Calculated properties

SnCu2Hf2SiP2 (P-4m2) by PET-MAD-S 1.6 (machine-learned potential) -> formation energy from the elements -0.56 eV per atom
TiZrSc4O2 (P-6m2), 1/1 SL by HSE06 (remark: doubtful: it includes the strain energy of another functional's geometry) -> formation energy from the elements -1.50 eV per atom
AlB2-type hafnium diboride by TM -> formation energy from the elements -1.13 eV per atom; vs experiment: formation enthalpy = -80 kcal/mol (298 K)
ZnSnGePBi (P1) by BLYP (remark: doubtful: it includes the strain energy of another functional's geometry) -> formation energy from the elements 0.14 eV per atom
YPtSiGe (Amm2), 1 + 1 superlattice by vdW-DF-cx (remark: doubtful: it includes the strain energy of another functional's geometry) -> formation energy from the elements -0.92 eV per atom
Sc4CoZnGa2 (R-3m) by BEEF-vdW (remark: doubtful: it includes the strain energy of another functional's geometry) -> formation energy from the elements -0.48 eV per atom
Y4O (C2/c) by vdW-DF-cx (remark: doubtful: it includes the strain energy of another functional's geometry) -> formation energy from the elements -1.19 eV per atom
YLuTa2S8 (P2/m), 2 + 2 superlattice by rVV10 -> formation energy from the elements -1.48 eV per atom
CsGdS2 (R-3m) by r2SCAN (remark: doubtful: it includes the strain energy of another functional's geometry) -> formation energy from the elements -2.10 eV per atom
ErHCl, two-dimensional (2D) nanosheet by rVV10 -> formation energy from the elements -1.59 eV per atom
Cd2Ni2Pt2TiZr (P-4m2), 2/2 SL by r2SCAN-L (remark: doubtful: it includes the strain energy of another functional's geometry) -> formation energy from the elements -0.43 eV per atom
CuFe3Sb4Te4 (Pm) by AM05 (remark: not the ground state; doubtful: it includes the strain energy of another functional's geometry) -> formation energy from the elements 0.27 eV per atom
AlB2-type tantalum diboride by BEEF-vdW -> formation energy from the elements -0.65 eV per atom; vs experiment: formation enthalpy = -0.723 eV/atom (298 K)
Ta2SnMoS6Se2 (Pm), 2 + 2 superlattice by r2SCAN+rVV10 -> formation energy from the elements -0.80 eV per atom
PtAg2 (P-3m1) by PBEsol -> formation energy from the elements -0.04 eV per atom
In2Cd2AuRh (P4mm), 1/1 SL by r2SCAN-L -> formation energy from the elements -0.21 eV per atom